Computed values

According to DFT (LDA), Cd₆Se₅Te (R3) (+1% uniaxial strain along [0001]) has a volume of 28.3 Å³/atom.
At the DFT-PBE level, NdMo₃Fe₉ intermetallic (Imm2) shows a volume of 13.7 Å³/atom.
At the DFT-PBE level, Hf₂ZrBC₂ (P3m1) (+1% uniaxial strain along [0001]) shows a volume of 13.3 Å³/atom.
At the PW91 level, TiHfSi2 (Pmmm) shows a volume of 16.2 Å³/atom.